{"formula": "amorphous InGaZnO4 cooled from the melt at 270 K/ps", "case": "In atom (bonded to 5 O; to 6 O without the defect; 2.43 Å from the defect) at an O vacancy (charge 0; the missing O was bonded to 1 In, 1 Ga and 1 Zn; nearest metals Ga at 1.6 Å, In at 2.4 Å, Zn at 2.5 Å, Zn at 2.8 Å and In at 3.0 Å)", "xc": "LAK on r²SCAN geometries", "remark": "such values missed their lab check, which had only other elements; a learned potential made the glass; it may ionize in a larger cell; the sign means little, as η is near 1", "quadrupole coupling C_Q of ¹¹⁵In [MHz]": 276}
{"formula": "gas-phase dissociative ionization e⁻ + GaMeCl2 → GaMeCl + Cl⁺ + 2 e⁻", "xc": "PBE0-D3(BJ)//ωB97X-D3(BJ)", "remark": "not checked against measurements", "thermochemical threshold energy at 0 K [eV]": 17.30}
{"formula": "Ta", "sg": "Im-3m, #229", "case": "free-standing 0.5 nm thick (100) film, 3 atomic layers, 300 K, current along [001]", "xc": "RPBE on rescaled r²SCAN geometries", "remark": "not checked against measurements", "ballistic conductance per width [G₀/nm]": 7.00, "ballistic conductance per cross-sectional area [×10¹⁵ S/m²]": 1.08, "ratio to the bulk's ballistic conductance per area": 0.621, "ratio to the bulk's conductivity (at the same constant relaxation time)": 0.582}
{"formula": "low-k organosilicate glass (SiCOH) with a 1:3 CH3:Si ratio (Si30C10O55H30 supercell)", "case": "reaction Si-O + HCl → Si-Cl + H-O of one molecule with one Si-O bond, at one 1.62 Å bond picked for a low transition state, with the attacked Si bonded to 4 O, and the leaving O to 2 Si at an angle of 122° to the bond", "xc": "rev-vdW-DF2 on r²SCAN+rVV10 geometries", "remark": "barely checked against measurements; the glass is a bond-switching model; probably about 0.2 eV too low, to judge by coupled cluster on molecules", "transition-state energy (relative to the free gas and the empty glass) [eV]": 0.78, "activation barrier (from the molecule's lowest state beside the bond) [eV]": 1.20}
{"formula": "CH2CCHC* → CHCCHC* + H* on Ni(111)", "xc": "rev-vdW-DF2", "remark": "not checked against measurements", "reaction energy (each species adsorbed separately) [eV]": -0.27}
{"formula": "gas-phase reaction [InH]2 → 2 InH", "xc": "a collision-limit estimate on CCSD(T)//PBE0-D3(BJ)", "remark": "not checked against measurements", "log10 of an upper bound on the high-pressure rate constant in s⁻¹ (200 °C)": 3.5, "log10 of an upper bound on the high-pressure rate constant in s⁻¹ (300 °C)": 5.6, "log10 of an upper bound on the high-pressure rate constant in s⁻¹ (400 °C)": 7.1}
{"formula": "amorphous indium zinc oxide (1:5 In:Zn) with one O replaced by F", "case": "at an O site originally bonded to Zn at 1.94 Å, In at 2.09 Å, In at 2.25 Å, Fermi level at the conduction band minimum, against ½F2 and ½O2", "xc": "HSE", "remark": "a learned potential made the glass; not checked against measurements; one site in one model; may include the glass's own relaxation; includes a lasting rearrangement of the glass", "formation energy (charge -1) [eV]": 0.86}
{"formula": "amorphous ternary oxide containing indium and gallium in a mole ratio of 3 to 1", "case": "In atom (bonded to 5 O; 2.58 Å from the defect) at interstitial H (charge +1; as a hydroxyl; nearest metals Ga at 2.4 Å, In at 2.5 Å, Ga at 2.5 Å, In at 2.6 Å and In at 3.3 Å)", "xc": "LAK on r²SCAN geometries", "remark": "such values missed their lab check, which had only other elements; a learned potential made the glass", "quadrupole coupling C_Q of ¹¹⁵In [MHz]": -50}